First-principles data

Formula	Symmetry	System	Method	Result
CaClI	C2/m, monoclinic	under uniaxial strain of -3% in the [001] direction	r2SCAN+D3(BJ)	E(ε) − E(0) 3.159 meV/atom; tension-positive uniaxial stress -0.979 GPa
CsMgAuS$_{2}$	Cmme, orthorhombic	-	PBEsol	one-third of the trace of the high-frequency dielectric tensor 4.998; direction-averaged n(0) 2.236
Sr$_{4}$SeTe$_{3}$	Cmmm, orthorhombic	in the Ca$_{4}$SeTe$_{3}$ lattice	TPSSh	calculated energy gap 1.90 eV
ZnFeSb	P4/nmm, tetragonal	in the CuFeSb lattice	PBEsol	total magnetic moment per atom 0.15 μB/atom